Calculated properties

We ran r2SCAN + SOC on n-type conduction in C24H20BRb (space group I-42m) and found that its thermopower S with 1e+18 carriers/cm³ at 900 K is -751 μV K⁻¹, its thermopower S with 1e+19 carriers/cm³ at 900 K is -552 μV K⁻¹, its thermopower S with 1e+20 carriers/cm³ at 900 K is -354 μV K⁻¹ and its thermopower S with 1e+21 carriers/cm³ at 900 K is -156 μV K⁻¹.
We ran HSE06 + SOC on n-type conduction in clinopyroxene NaScGe2O6 and found that its thermopower S with 1e+18 carriers/cm³ at 900 K is -541 μV K⁻¹, its thermopower S with 1e+19 carriers/cm³ at 900 K is -344 μV K⁻¹ and its thermopower S with 1e+20 carriers/cm³ at 900 K is -162 μV K⁻¹.
When valence-band holes in Ca6HfS8 (space group Fm-3m) is calculated with r2SCAN + SOC, the thermopower S with 1e+18 carriers/cm³ at 900 K is 740 μV K⁻¹, the thermopower S with 1e+19 carriers/cm³ at 900 K is 542 μV K⁻¹, the thermopower S with 1e+20 carriers/cm³ at 900 K is 346 μV K⁻¹ and the thermopower S with 1e+21 carriers/cm³ at 900 K is 163 μV K⁻¹.
When valence-band holes in BaMg2(PO4)2 (space group R-3) is calculated with HSE06 + SOC, the thermopower S with 1e+18 carriers/cm³ at 900 K is 840 μV K⁻¹, the thermopower S with 1e+19 carriers/cm³ at 900 K is 641 μV K⁻¹, the thermopower S with 1e+20 carriers/cm³ at 900 K is 443 μV K⁻¹ and the thermopower S with 1e+21 carriers/cm³ at 900 K is 246 μV K⁻¹.
When valence-band holes in rhombohedral double perovskite Ba2BiSbO6 is calculated with HSE06 + SOC, the thermopower S with 1e+18 carriers/cm³ at 900 K is 730 μV K⁻¹, the thermopower S with 1e+19 carriers/cm³ at 900 K is 532 μV K⁻¹, the thermopower S with 1e+20 carriers/cm³ at 900 K is 334 μV K⁻¹ and the thermopower S with 1e+21 carriers/cm³ at 900 K is 137 μV K⁻¹.
We ran r2SCAN + SOC on holes in monoclinic AlNbO4 (space group C2/m) and found that its thermopower S with 1e+18 carriers/cm³ at 900 K is 862 μV K⁻¹, its thermopower S with 1e+19 carriers/cm³ at 900 K is 664 μV K⁻¹, its thermopower S with 1e+20 carriers/cm³ at 900 K is 466 μV K⁻¹ and its thermopower S with 1e+21 carriers/cm³ at 900 K is 269 μV K⁻¹.
We ran r2SCAN + SOC on valence-band holes in NaScCl4 (space group Pbcn) (remark: The holes are so heavy that they may hop rather than move in bands, which the calculation assumes) and found that its thermopower S with 1e+18 carriers/cm³ at 900 K is 825 μV K⁻¹, its thermopower S with 1e+19 carriers/cm³ at 900 K is 627 μV K⁻¹, its thermopower S with 1e+20 carriers/cm³ at 900 K is 429 μV K⁻¹ and its thermopower S with 1e+21 carriers/cm³ at 900 K is 232 μV K⁻¹.
When valence-band holes in cubic diamond (C) is calculated with r2SCAN + SOC, the thermopower S with 1e+18 carriers/cm³ at 900 K is 667 μV K⁻¹, the thermopower S with 1e+19 carriers/cm³ at 900 K is 469 μV K⁻¹, the thermopower S with 1e+20 carriers/cm³ at 900 K is 274 μV K⁻¹ and the thermopower S with 1e+21 carriers/cm³ at 900 K is 106 μV K⁻¹.
When valence-band holes in BaCa2S3 (space group P-3m1) is calculated with HSE06 + SOC, the thermopower S with 1e+18 carriers/cm³ at 900 K is 697 μV K⁻¹, the thermopower S with 1e+19 carriers/cm³ at 900 K is 499 μV K⁻¹, the thermopower S with 1e+20 carriers/cm³ at 900 K is 307 μV K⁻¹ and the thermopower S with 1e+21 carriers/cm³ at 900 K is 145 μV K⁻¹.
We ran HSE06 + SOC on valence-band holes in Ti4SnO10 (space group P-1) and found that its thermopower S with 1e+18 carriers/cm³ at 900 K is 710 μV K⁻¹, its thermopower S with 1e+19 carriers/cm³ at 900 K is 512 μV K⁻¹, its thermopower S with 1e+20 carriers/cm³ at 900 K is 316 μV K⁻¹ and its thermopower S with 1e+21 carriers/cm³ at 900 K is 137 μV K⁻¹.
When n-type conduction in BaSrGeO4 (space group P2_12_12_1) is calculated with r2SCAN + SOC, the thermopower S with 1e+18 carriers/cm³ at 900 K is -523 μV K⁻¹, the thermopower S with 1e+19 carriers/cm³ at 900 K is -327 μV K⁻¹ and the thermopower S with 1e+20 carriers/cm³ at 900 K is -148 μV K⁻¹.
When n-type conduction in Zn(AsF6)2 (space group P-1) is calculated with HSE06 + SOC, the thermopower S with 1e+18 carriers/cm³ at 900 K is -601 μV K⁻¹, the thermopower S with 1e+19 carriers/cm³ at 900 K is -404 μV K⁻¹, the thermopower S with 1e+20 carriers/cm³ at 900 K is -214 μV K⁻¹ and the thermopower S with 1e+21 carriers/cm³ at 900 K is -66 μV K⁻¹.
We ran HSE06 + SOC on n-type conduction in BaPtS2 (space group Cmcm) and found that its thermopower S with 1e+18 carriers/cm³ at 900 K is -410 μV K⁻¹, its thermopower S with 1e+19 carriers/cm³ at 900 K is -486 μV K⁻¹, its thermopower S with 1e+20 carriers/cm³ at 900 K is -305 μV K⁻¹ and its thermopower S with 1e+21 carriers/cm³ at 900 K is -138 μV K⁻¹.
When n-type conduction in cristobalite-type BAsO4 is calculated with HSE06 + SOC, the thermopower S with 1e+18 carriers/cm³ at 900 K is -579 μV K⁻¹, the thermopower S with 1e+19 carriers/cm³ at 900 K is -382 μV K⁻¹, the thermopower S with 1e+20 carriers/cm³ at 900 K is -194 μV K⁻¹ and the thermopower S with 1e+21 carriers/cm³ at 900 K is -61 μV K⁻¹.
We ran HSE06 + SOC on n-type conduction in K2PdF4 (space group C2/m) (remark: The electrons are so heavy that they may hop rather than move in bands, which the calculation assumes) and found that its thermopower S with 1e+18 carriers/cm³ at 900 K is -829 μV K⁻¹, its thermopower S with 1e+19 carriers/cm³ at 900 K is -631 μV K⁻¹, its thermopower S with 1e+20 carriers/cm³ at 900 K is -432 μV K⁻¹ and its thermopower S with 1e+21 carriers/cm³ at 900 K is -230 μV K⁻¹.
When n-type conduction in CsGa3 (space group I-4m2) is calculated with r2SCAN + SOC (remark: The undoped crystal's own electrons and holes change the coefficient by 10 μV/K or more up to 10¹⁹ per cm³ at 600 K and up to 10²⁰ at 900 K, and the second set's often at heavier doping and lower temperature too. Those values, of which some even have their sign reversed, hang on the gap, and on giving electrons and holes the same relaxation time. r2SCAN usually makes a gap too narrow. HSE06 gives these bands a gap of 0.43 eV), the thermopower S with 1e+18 carriers/cm³ at 900 K is 24 μV K⁻¹, the thermopower S with 1e+19 carriers/cm³ at 900 K is -26 μV K⁻¹, the thermopower S with 1e+20 carriers/cm³ at 900 K is -192 μV K⁻¹ and the thermopower S with 1e+21 carriers/cm³ at 900 K is -99 μV K⁻¹.